With GGA-PBEsol, we obtain for orthorhombic Pt-Cu-Al compound Pt2CuAl [Pmmm] an electronic DOS in a window of about ±0.4 eV centered on the Fermi energy of 0.252 states/eV per atom.
With r²SCAN-L, we obtain for a S dopant on a Sb site (S_{Sb}) (6-fold site) in indium monoantimonide-IV [Cmcm] (on 1 of 12 sublattice sites) an electronic DOS in a window of about ±0.4 eV centered on the Fermi energy of 0.340 states/eV per atom.
With r²SCAN, we obtain for S substituting for Se (site 2 of 2) in Y4InSe3 [I4/mmm] (1 in 15) an electronic DOS in a window of about ±0.4 eV centered on the Fermi energy of 0.298 states/eV per atom.
Calculations on a neutral Y monovacancy (V_{Y}) in rhombohedral YScAsSe [R3m] (52-atom host supercell) with optB86b-vdW yield an electronic DOS in a window of about ±0.4 eV centered on the Fermi energy of 0.421 states/eV per atom.
Calculations on a Sb dopant on a Te site (Sb_{Te}) (site 1 of 2) in trigonal ordered HfSe1.5Te0.5 [P3m1] (on 1 of 8 sublattice sites) with SG4 yield an electronic DOS in a window of about ±0.4 eV centered on the Fermi energy of 0.198 states/eV per atom.
Calculations on a Zn dopant on an Al site (Zn_{Al}) (8-fold site) in tetragonal Ba-Ga-Al compound BaGa4Al3 [P4/mmm] (on 1 of 12 sublattice sites) with HSE yield an electronic DOS in a window of about ±0.4 eV centered on the Fermi energy of 0.245 states/eV per atom.
With r²SCAN, we obtain for O substituting for S in NbS [P-3m1] (1 in 18) an electronic DOS in a window of about ±0.4 eV centered on the Fermi energy of 0.592 states/eV per atom.
Calculations on an Au dopant on a Mg site (Au_{Mg}) in tetragonal Mg-La-Cu compound MgLa4Cu [P4/mmm] (25% Au substitution) with HSE yield an electronic DOS in a window of about ±0.4 eV centered on the Fermi energy of 0.922 states/eV per atom.
With DFT-LDA, we obtain for Ti3Mo5 [Im-3m] an electronic DOS in a window of about ±0.4 eV centered on the Fermi energy of 1.208 states/eV per atom.
Calculations on a F dopant on a B site (F_{B}) in AlB2-type hafnium diboride (on 1 of 16 sublattice sites) with r²SCAN+SOC yield an electronic DOS in a window of about ±0.4 eV centered on the Fermi energy of 0.170 states/eV per atom.
With r²SCAN+SOC, we obtain for a neutral W monovacancy (V_{W}) in cubic potassium tungsten sulfide K3WS4 [I-43m] (32-atom host supercell) (remark: doubtful: the average over energy may be far from the value at the Fermi level itself, and can even change the other way) an electronic DOS in a window of about ±0.4 eV centered on the Fermi energy of 0.412 states/eV per atom.
With r²SCAN+rVV10, we obtain for Co substituting for Ir (site 1 of 3) in Ca2Ir4InGe3 [C222] (1 in 12) an electronic DOS in a window of about ±0.4 eV centered on the Fermi energy of 0.414 states/eV per atom.
With MS-B86bl, we obtain for a neutral Ta vacancy (site 4 of 5) in Hf2Ta5MoC6 [P1] (28-atom cell) an electronic DOS in a window of about ±0.4 eV centered on the Fermi energy of 0.327 states/eV per atom.
With HSE, we obtain for a Pd dopant on an Ag site (Pd_{Ag}) in tetragonal Ag-In-Ga compound AgInGa5 [P4/mmm] (on 1 of 8 sublattice sites) an electronic DOS in a window of about ±0.4 eV centered on the Fermi energy of 0.315 states/eV per atom.
Calculations on neutral N in an interstitial position (N_{i}) in orthorhombic Ca-Au-Zn compound CaAu2Zn5 [Immm] (24-atom host supercell) with vdW-DF-C09 yield an electronic DOS in a window of about ±0.4 eV centered on the Fermi energy of 0.341 states/eV per atom.
Calculations on a Cu dopant on a Fe site (Cu_{Fe}) (next to 6 Ga and 3 U) in trigonal U-Fe-Pt-Ga compound U3Fe2PtGa3 [P3] (on 1 of 6 sublattice sites) with GGA-PBEsol (remark: doubtful) yield an electronic DOS in a window of about ±0.4 eV centered on the Fermi energy of 1.593 states/eV per atom, a DOS spin polarization near E_F of 42.78 %, a net spin magnetisation per cell of 10.14 μB and a largest local spin magnetic moment μ_spin of 1.285 μB.